When ordered BaZr0.5Ti0.5O3 (No. 99) is calculated with DFT (PBEsol) (remark: doubtful), the hole effective mass (harmonic mean over directions) is 1.243 m0.
When defect chalcopyrite zinc selenogallate (ε_biax = +1% in the (001) plane) is calculated with DFT (PBE), the hole effective mass (harmonic mean over directions) is 0.305 m0.
When Cd3ZnS4 (P3m1) (+2.4% biaxial strain in the (0001) plane, other dimensions held) is calculated with DFT (PBE), the hole effective mass (harmonic mean over directions) is 0.332 m0, the strain energy E_s is 10.60 meV per atom and the direction-averaged in-plane stress σ_ip (positive for tension) is 2.680 GPa.
We ran GLLB-SC on a free-standing 2D crystal of CaH4O4Zn (remark: doubtful) and found that its hole effective mass (harmonic mean over directions) is 1.543 m0.
We ran revTPSS on ordered Ge1.5Si1.5N4 (No. 146) (remark: doubtful) and found that its hole effective mass (harmonic mean over directions) is 1.323 m0.
We ran TASK on Ga4PAs3 (P3m1) and found that its hole effective mass (harmonic mean over directions) is 0.194 m0.
We ran DFT-LDA on rutile zinc difluoride (+3% strain along [001], no Poisson relaxation) (remark: doubtful) and found that its hole effective mass (harmonic mean over directions) is 3.089 m0.
When HfO8Sn3 (No. 12) (ε_biax = +0.8% in the (001) plane) is calculated with DFT (PBEsol), the hole effective mass (harmonic mean over directions) is 1.548 m0, the strain energy E_s is 1.146 meV per atom and the direction-averaged in-plane stress σ_ip (positive for tension) is 2.036 GPa.
We ran r2SCAN+D3(BJ) on a free-standing 2D crystal of Al3SSe2 (remark: doubtful) and found that its hole effective mass (harmonic mean over directions) is 2.988 m0.
When AsBi3Ca2Mg4 (No. 8) (+2.4% axial strain in the [001] direction) is calculated with DFT (PBE), the hole effective mass (harmonic mean over directions) is 0.092 m0, the strain energy E_s is 3.049 meV per atom and the σ_uniaxial (tensile > 0) is 1.422 GPa.
When TiSiC2 (R3m) (on the lattice of ZrSiC2) is calculated with r2SCAN meta-GGA, the hole effective mass (harmonic mean over directions) is 0.627 m0.
We ran r2SCAN meta-GGA on Ag2BaO2 (No. 141) and found that its hole effective mass (harmonic mean over directions) is 0.670 m0.